First-principles data

When Cs6PdTa4F28 (space group P-1) is calculated with r2SCAN+rVV10, the magnetic moment is 0.00 μ_B/atom. When boron oxide-I is calculated with a fit to the RPA's screening (on r2SCAN's bands), the inverse screening length is 1.48 Å⁻¹. When rhombohedral Cu₂Al₃Se (space group #166) is calculated with DFT-r2SCAN, the magnetic moment is 0.00 μ_B/atom. We ran DFT-PBEsol on hexagonal SnTa₂MoS₆ (space group #182) and found that its modulus of elasticity in shear is 48 GPa and its modulus of elasticity is 118 GPa. We ran r2SCAN+rVV10 on the (0001) surface of BiIr2Te3 (space group P-3m1) and found that its work function Φ is 4.66 eV. We ran DFT-r2SCAN on trigonal BaMgPt₂O₆ (space group #162) and found that its magnetic moment is 0.00 μ_B/atom. When hexagonal Mo₂GaB (space group #194) (spin-orbit: if heavy) is calculated with linear response in r2SCAN, the r2SCAN e-ph coupling parameter λ (incl. SOC correction, if any) is 0.32. We ran r2SCAN, with a core hole on Ni2Pd3 (space group P4/nmm) and found that its mean EB(Ni 2p3/2) with the core hole included is 851.81 eV and its span of 2p3/2 XPS binding energies over all nickel sites is 0.23 eV.